crystal & space group & functional & remark & result \\
\hline
Sn3(PO4)2 & P21/c & r²SCAN with spin–orbit coupling & - & energy separation of the spin-split valence bands 0.00 meV; valence-band spin-splitting coefficient α 0.00 eV Å; spin splitting of the conduction band 0.00 meV; k-linear conduction-band spin-splitting coefficient 0.00 eV Å \\
Ga2PtRhTi2 & P-6m2 & DFT (r2SCAN) & - & number of electrons in occupied 3d states per Ti atom 2.8; barycentre of the filled part of the Ti 3d band referenced to the Fermi energy -2.05 eV; number of electrons in occupied 4d states per Rh atom 8.3; barycentre of the filled part of the Rh 4d band referenced to the Fermi energy -2.92 eV; number of electrons in occupied 5d states per Pt atom 8.9; barycentre of the filled part of the Pt 5d band referenced to the Fermi energy -4.16 eV \\
MnP2S6 & C2/c & DFT (r2SCAN) & - & hole eff. mass (9° from bc-plane normal) 1.6 m₀; hole effective mass along [010] 1.6 m₀; hole mass 9° off the c-axis 3.9 m₀ \\
RhB & P63/mmc & DFT (r2SCAN) & - & reflectance (λ = 450 nm) 44 %; reflectance (λ = 550 nm) 42 %; reflectance (λ = 633 nm) 42 %; reflectance (λ = 650 nm) 43 % \\
RuY7I12 & R-3 & r²SCAN+rVV10 & - & number of electrons in occupied 4d states per Y atom 2.0; number of electrons in occupied 4d states per Ru atom 7.3; barycentre of the filled part of the Ru 4d band referenced to the Fermi energy -2.35 eV; number of electrons in occupied 5p states per I atom 5.3; barycentre of the filled part of the I 5p band referenced to the Fermi energy -4.59 eV \\
Sn2MnTa6 & P-62m & DFT (r2SCAN) & - & ε2 at 0.5 eV excluding the intraband (Drude) term 66; ε2 at 0.75 eV excluding the intraband (Drude) term 46; ε2 at 1 eV excluding the intraband (Drude) term 37; ε2 at 1.25 eV excluding the intraband (Drude) term 30; ε2 at 1.5 eV excluding the intraband (Drude) term 31; ε2 at 2 eV excluding the intraband (Drude) term 24 \\
In5Pd3Sc2 & Cmc2_1 & DFT (r2SCAN) & - & formation energy from the elements -0.61 eV atom⁻¹ \\
Sc2SbTe & P4/mmm & r²SCAN+rVV10 & - & volume-normalized absorption cross section of a small nanosphere in water (400–700 nm) 14 μm²/μm³; volume-normalized absorption cross section of a small nanosphere in water (700–1350 nm) 11 μm²/μm³ \\
C14H16N6O4 & P2_1 & r²SCAN+rVV10 & - & number of electrons in occupied 2p states per N atom 3.0; occupied N 2p band centre relative to the VBM -4.85 eV \\
Zn2TiHf3 & P4/mmm & DFT (r2SCAN) & - & D(EF) 0.65 per eV per atom \\
Ti2CN & P4/mmm & DFT (r2SCAN) & - & wavelength at the reflectance minimum 580 nm; dip reflectivity R_dip 31 % \\
BaAgInSn2 & I4mm & DFT (r2SCAN) & - & Ba 5d PDOS at EF (states/eV/Ba atom) 0.28; Ag 4d PDOS at EF (states/eV/Ag atom) 0.060; In 5s PDOS at EF (states/eV/In atom) 0.045; In 5p PDOS at EF (states/eV/In atom) 0.28; Sn 5s PDOS at EF (states/eV/Sn atom) 0.066; Sn 5p PDOS at EF (states/eV/Sn atom) 0.47 \\
WTl3I2Br6 & P-1 & r²SCAN+U+rVV10 & - & W-projected spin moment magnitude from a calculation with spin-orbit coupling 1.37 μ_B; I-projected spin moment magnitude from a calculation with spin-orbit coupling 0.17 μ_B \\
AgYGe & P-62m & DFT (r2SCAN) & metallic, and in good metals electrons carry most of the heat & B/G ratio 1.60; longitudinal acoustic velocity 4.80 km s⁻¹; vt 2.80 km s⁻¹; average speed of sound 3.11 km s⁻¹; Debye temperature (ΘD) 338 K; minimum phonon thermal conductivity 0.77 W/m-K \\
Ag5Zn2Ga4 & C2/m & DFT (r2SCAN) & - & resistivity–mean free path product along the worst axis 16.8 ×10⁻¹⁶ Ω m² \\
Bi2Pd3P & Cmcm & DFT (r2SCAN) & - & bare intraband plasma frequency ħω_p 4.04 eV; lowest principal unscreened plasma frequency 3.74 eV; ħω of the lowest plasmon 12.27 eV; LSPR quality factor −ε′/ε″ (λ = 633 nm) 0.17; solar absorptance of an opaque sample 35 %; visible light transmittance of a 10 nm film 19 % \\